First-principles data

an AlMnPtTi(110) slab in F-43m, no. 216 (slab thickness = 6.3 Å) was studied in PBEsol+DMFT, where its largest long-lived d-shell local moment in the paramagnetic state equals 3.670 Bohr magnetons and its largest equal-time local magnetic moment of any d shell equals 3.774 Bohr magnetons.

Al at the Fe position (site 1 of 4) in CoFe9Pt2 in P4/mmm, no. 123 (substitution level 1/18) was studied in PBEsol+DMFT, where its largest long-lived d-shell local moment in the paramagnetic state equals 2.361 Bohr magnetons and its largest equal-time local magnetic moment of any d shell equals 2.656 Bohr magnetons.

a FePt2Ti(100) slab in I4/mmm, no. 139 (slab thickness = 7.7 Å) was studied in PBEsol+DMFT, where its largest long-lived d-shell local moment in the paramagnetic state equals 2.795 Bohr magnetons and its largest equal-time local magnetic moment of any d shell equals 2.917 Bohr magnetons.

Ag at the Pd position in Fe5MnPdPt in Amm2, no. 38 (substitution level 1/4) was studied in PBEsol+DMFT, where its largest long-lived d-shell local moment in the paramagnetic state equals 3.702 Bohr magnetons and its largest equal-time local magnetic moment of any d shell equals 3.833 Bohr magnetons.

Fe2Pt9V in P4/mmm, no. 123 was studied in PBEsol+DMFT, where its largest long-lived d-shell local moment in the paramagnetic state equals 2.871 Bohr magnetons and its largest equal-time local magnetic moment of any d shell equals 3.008 Bohr magnetons.

Within PBEsol+DMFT, a neutral vacant O site (3-fold site) in Ni4O8Zn in R-3m, no. 166 (26 atoms/cell) (remark: not the ground state) is found to have a largest long-lived d-shell local moment in the paramagnetic state of 1.800 Bohr magnetons and a largest equal-time local magnetic moment of any d shell of 1.860 Bohr magnetons.

Within PBEsol+DMFT, a thin film exposing the (001) face of IrNiO4 (ca. 10 Å thick, in the ordered crystal's own setting, outermost O sites occupied by N) is found to have a largest long-lived d-shell local moment in the paramagnetic state of 0.610 Bohr magnetons, a largest equal-time local magnetic moment of any d shell of 1.365 Bohr magnetons and a QP mass enhancement of 1.525.

CrPd3 in Fmmm, no. 69 was studied in PBEsol+DMFT, where its largest long-lived d-shell local moment in the paramagnetic state equals 4.246 Bohr magnetons and its largest equal-time local magnetic moment of any d shell equals 4.348 Bohr magnetons.

Within PBEsol+DMFT, SiTiW in Pnma, no. 62 is found to have a largest long-lived d-shell local moment in the paramagnetic state of 0.106 Bohr magnetons and a largest equal-time local magnetic moment of any d shell of 1.599 Bohr magnetons.

chromium metal in Pm-3n, no. 223 was studied in PBEsol+DMFT, where its largest long-lived d-shell local moment in the paramagnetic state equals 0.135 Bohr magnetons, its largest equal-time local magnetic moment of any d shell equals 1.989 Bohr magnetons and its QP mass enhancement equals 1.260.

A neutral Cl vacancy (next to 1 Mn) in NaTl2MnCl6 in I4/m (30-atom cell) was studied in PBEsol+DMFT, where its largest long-lived d-shell local moment in the paramagnetic state equals 4.833 Bohr magnetons and its largest equal-time local magnetic moment of any d shell equals 4.849 Bohr magnetons.

Within PBEsol+DMFT, K at the vanadium position in B2 RuV in Pm-3m, no. 221 (substitution level 1/16) is found to have a largest long-lived d-shell local moment in the paramagnetic state of 0.500 Bohr magnetons and a largest equal-time local magnetic moment of any d shell of 1.921 Bohr magnetons.

Co at the Mn position (site 2 of 2) in alpha-manganese molybdate (substitution level 1/4) was studied in PBEsol+DMFT (remark: not the ground state), where its largest long-lived d-shell local moment in the paramagnetic state equals 4.785 Bohr magnetons and its largest equal-time local magnetic moment of any d shell equals 4.808 Bohr magnetons.

Ag at the Ni position in nickel diphosphide in Pnnm, no. 58 (doped with 12.5% silver) was studied in PBEsol+DMFT, where its largest long-lived d-shell local moment in the paramagnetic state equals 0.055 Bohr magnetons and its largest equal-time local magnetic moment of any d shell equals 1.042 Bohr magnetons.

Co5CuPt2 in Cmmm, no. 65 was studied in PBEsol+DMFT, where its largest long-lived d-shell local moment in the paramagnetic state equals 0.992 Bohr magnetons, its largest equal-time local magnetic moment of any d shell equals 1.690 Bohr magnetons and its QP mass enhancement equals 2.455.

Within PBEsol+DMFT, Fe4GaAl3 in Pmmm is found to have a largest long-lived d-shell local moment in the paramagnetic state of 0.745 Bohr magnetons and a largest equal-time local magnetic moment of any d shell of 1.801 Bohr magnetons.

Within PBEsol+DMFT, Nb5Ta2V5 in P2/m, no. 10 is found to have a largest long-lived d-shell local moment in the paramagnetic state of 0.618 Bohr magnetons, a largest equal-time local magnetic moment of any d shell of 1.993 Bohr magnetons and a QP mass enhancement of 1.349.

Within PBEsol+DMFT, a manganese tetraboride(010) slab in Pnnm, no. 58 (slab thickness = 13.3 Å) is found to have a largest long-lived d-shell local moment in the paramagnetic state of 0.473 Bohr magnetons, a largest equal-time local magnetic moment of any d shell of 1.944 Bohr magnetons and a QP mass enhancement of 1.621.

Within PBEsol+DMFT, CFeY in P42/mmc, no. 131 is found to have a largest long-lived d-shell local moment in the paramagnetic state of 1.335 Bohr magnetons and a largest equal-time local magnetic moment of any d shell of 2.070 Bohr magnetons.

Within PBEsol+DMFT, Co2Ga3Ni in P-3m1, no. 164 is found to have a largest long-lived d-shell local moment in the paramagnetic state of 0.413 Bohr magnetons, a largest equal-time local magnetic moment of any d shell of 1.385 Bohr magnetons and a QP mass enhancement of 1.542.

Mo2O7Y2 in I41/amd, no. 141 was studied in PBEsol+DMFT, where its largest long-lived d-shell local moment in the paramagnetic state equals 1.640 Bohr magnetons and its largest equal-time local magnetic moment of any d shell equals 2.130 Bohr magnetons.

Neutral antisite Ta on the Cr sublattice in CrMo2N2Ta in P4mm, no. 99 (24 atoms/cell) was studied in PBEsol+DMFT, where its largest long-lived d-shell local moment in the paramagnetic state equals 2.325 Bohr magnetons and its largest equal-time local magnetic moment of any d shell equals 2.861 Bohr magnetons.

FeMnSi in P3m1, no. 156 was studied in PBEsol+DMFT (remark: not the ground state), where its largest long-lived d-shell local moment in the paramagnetic state equals 2.394 Bohr magnetons and its largest equal-time local magnetic moment of any d shell equals 2.809 Bohr magnetons.

A thin film exposing the (110) face of gadolinium chromate(V) (~10 Å thick, outermost O replaced by S) was studied in PBEsol+DMFT, where its largest long-lived d-shell local moment in the paramagnetic state equals 1.768 Bohr magnetons and its largest equal-time local magnetic moment of any d shell equals 2.208 Bohr magnetons.